{"formula": "RhPtSi", "sg": "F-43m", "case": "Ir substituting for Pt, 1 in 8", "xc": "r2SCAN", "substitutional energy [eV]": 0.5}
{"formula": "La3BiO (lanthanum bismuth oxide)", "sg": "R-3m", "case": "substitutional C on the O site (C(O)), 1 in every 7 substituted", "xc": "r2SCAN", "substitutional energy [eV]": 4.7}
{"formula": "intermetallic Y3Ir2Ga9", "sg": "C2/m", "case": "substitutional In on the Ga site (In(Ga)) (8-fold site), 1 in every 18 substituted", "xc": "r2SCAN", "substitutional energy [eV]": 0.5}
{"formula": "La2Sn2O7", "sg": "Fd-3m", "case": "Y substituting for La, 1 in 8", "xc": "PET-MAD-S 1.6 (machine-learned potential)", "substitutional energy [eV]": -0.2}
{"formula": "intermetallic Sc5Pb3", "sg": "P63/mcm", "case": "substitutional Bi on the Pb site (Bi(Pb)), 1 in every 12 substituted", "xc": "PBEsol", "substitutional energy [eV]": -0.4}
{"formula": "CsIF6", "sg": "R-3", "case": "S substituting for F, 1 in 18", "xc": "LDA", "remark": "doubtful: it includes the strain energy of another functional's geometry", "substitutional energy [eV]": 4.9}
{"formula": "CsAuH3", "sg": "I4/mmm", "case": "Ba substituting for Cs, 1 in 6", "xc": "r2SCAN", "substitutional energy [eV]": -0.1}
{"formula": "Bi2Al4O9 (bismuth aluminum oxide)", "sg": "Pbam", "case": "substitutional H on the O site (H(O)) (site 3 of 4), 1 in every 18 substituted", "xc": "r2SCAN", "substitutional energy [eV]": 6.2}
{"formula": "RuZn4", "sg": "I4/m", "case": "Al substituting for Zn, 1 in 20", "xc": "HSE06", "substitutional energy [eV]": -0.7}
{"formula": "cadmium carbodiimide", "sg": "R-3m", "case": "substitutional Sc on the Cd site (Sc(Cd)), 1 in every 13 substituted", "xc": "optB86b-vdW", "remark": "doubtful: it includes the strain energy of another functional's geometry", "substitutional energy [eV]": -3.6}
{"formula": "Mg2Al2Se5", "sg": "P-3m1", "case": "Sn substituting for Al, 1 in 8", "xc": "LDA", "remark": "doubtful: it includes the strain energy of another functional's geometry", "substitutional energy [eV]": 2.0}
{"formula": "Pb6SSe2Te3", "sg": "P1", "case": "substitutional Bi on the Te site (Bi(Te)) (site 2 of 3), 1 in every 6 substituted", "xc": "optB88-vdW", "remark": "doubtful: it includes the strain energy of another functional's geometry", "substitutional energy [eV]": 1.6}
{"formula": "disodium tetraselenide", "sg": "I-42d", "case": "substitutional Te on the Se site (Te(Se)) (4-fold site), 1 in every 32 substituted", "xc": "PET-OMAD-S (machine-learned potential)", "substitutional energy [eV]": 0.3}
{"formula": "InAlAsSb", "sg": "R3m", "case": "substitutional Sn on the Sb site (Sn(Sb)) (next to 1 Al and 3 In), 1 in every 8 substituted", "xc": "PET-OMat-S (machine-learned potential)", "substitutional energy [eV]": 0.6}
{"formula": "Li8N2Te", "sg": "I41md", "case": "substitutional P on the N site (P(N)), 1 in every 8 substituted", "xc": "PBEsol", "substitutional energy [eV]": -0.2}
{"formula": "intermetallic Mn2Fe2Co", "sg": "I4/mmm", "case": "substitutional vanadium on the Mn site, 1 in every 10 substituted", "xc": "r2SCAN", "remark": "doubtful", "substitutional energy [eV]": -2.5}
{"formula": "Ti3MoSi4 (titanium molybdenum silicide)", "sg": "Pmmm", "case": "substitutional W on the Mo site (W(Mo)), 1 in every 4 substituted", "xc": "r2SCAN", "substitutional energy [eV]": 0.5}
{"formula": "Hf6VAs2 (hafnium vanadium arsenide)", "sg": "P31m", "case": "substitutional Ta on the Hf site (Ta(Hf)) (12-fold site), 1 in every 18 substituted", "xc": "PBEsol", "substitutional energy [eV]": 0.2}
{"formula": "cadmium diarsenide", "sg": "I4122", "case": "substitutional Na on the Cd site (Na(Cd)), 1 in every 8 substituted", "xc": "r2SCAN", "substitutional energy [eV]": 0.1}
{"formula": "intermetallic CrPd2Au", "sg": "P4/mmm", "case": "substitutional Ni on the Cr site (Ni(Cr)), 1 in every 8 substituted", "xc": "r2SCAN+rVV10", "remark": "doubtful: it includes the strain energy of another functional's geometry", "substitutional energy [eV]": 0.8}
{"formula": "Ga2AlN2P", "sg": "P3m1", "case": "substitutional In on the Ga site (In(Ga)) (next to 4 N), 1 in every 8 substituted", "xc": "PBEsol", "substitutional energy [eV]": 0.9}
{"formula": "Sb4SeTe5", "sg": "R3m", "case": "substitutional Ge on the Sb site (Ge(Sb)) (site 2 of 4), 1 in every 16 substituted", "xc": "optB88-vdW", "remark": "doubtful: it includes the strain energy of another functional's geometry", "substitutional energy [eV]": 0.1}
{"formula": "intermetallic La2InGa", "sg": "P4/mmm", "case": "substitutional Sn on the Ga site (Sn(Ga)), 1 in every 8 substituted", "xc": "PBEsol", "substitutional energy [eV]": -0.3}
{"formula": "Mo3S3I", "sg": "R-3", "case": "Se substituting for I, 1 in 4", "xc": "PBEsol", "substitutional energy [eV]": 0.2}
{"formula": "intermetallic Pd8Au3", "sg": "C2/m", "case": "substitutional Li on the Au site (Li(Au)) (next to 12 Pd), 1 in every 9 substituted", "xc": "PBEsol", "substitutional energy [eV]": -0.8}
{"formula": "β-zirconium monosilicide", "sg": "Cmcm", "case": "substitutional Mn on the Si site (Mn(Si)), 1 in every 12 substituted", "xc": "r2SCAN+rVV10", "substitutional energy [eV]": 1.9}
{"formula": "Hf3Se (hafnium selenide)", "sg": "Cmcm", "case": "substitutional Nb on the Hf site (Nb(Hf)) (15-fold site), 1 in every 18 substituted", "xc": "HSE06", "remark": "doubtful: the cell isn't fully relaxed", "substitutional energy [eV]": 0.8}
{"formula": "auricupride (AuCu3)", "case": "substitutional Ag on the Au site (Ag(Au)), 1 in every 8 substituted", "xc": "PET-OMat-S (machine-learned potential)", "substitutional energy [eV]": 0.5}
{"formula": "Fe4Al3B2 (iron aluminum boride)", "sg": "P4/mmm", "case": "substitutional Pt on the Fe site (Pt(Fe)) (14-fold site), 1 in every 16 substituted", "xc": "LDA", "remark": "doubtful: it includes the strain energy of another functional's geometry", "substitutional energy [eV]": 0.2}
{"formula": "Ba3Ta4O12 (barium tantalum oxide)", "sg": "Im-3m", "case": "substitutional Sb on the Ta site (Sb(Ta)), 1 in every 8 substituted", "xc": "MACE-MPA-0 (machine-learned potential)", "substitutional energy [eV]": 4.0}
{"formula": "intermetallic TiIrRhIn", "sg": "I-4m2", "case": "substitutional Nb on the Ti site (Nb(Ti)), 1 in every 8 substituted", "xc": "r2SCAN+rVV10", "substitutional energy [eV]": 1.0}
{"formula": "Sc3GaO (scandium gallium oxide)", "sg": "Pm-3m", "case": "substitutional N on the O site (N(O)), 1 in every 7 substituted", "xc": "PBEsol", "substitutional energy [eV]": 1.7}